Simulation summary

- bare Ru(0001) surface, band of the Ru-B stretch of B bonded to two Cl and three Ru (mixed with the skeletal bend at B bonded to two Cl and three Ru; one mode per cell) at the reacting site after the step BCl3 → BCl2* + Cl*, 1.0 nm² supercell: rev-vdW-DF2 (remark: the product may have lower forms) average length of the bonds undergoing the stretching vibration 2.198 Å
- H-terminated Si(100)-(2×1) (one H per dimer atom), band of the C-C stretch of CH3 bonded to C (mixed with the wag of CH2 bonded to C and Si; one mode per cell) at the reacting site after the step Si-H* + Si(nPr)(OMe)3 → Si-Si(nPr)(OMe)2* + MeOH, 1.2 nm² supercell: rev-vdW-DF2 (remark: the product may have lower forms) average length of the bonds undergoing the stretching vibration 1.527 Å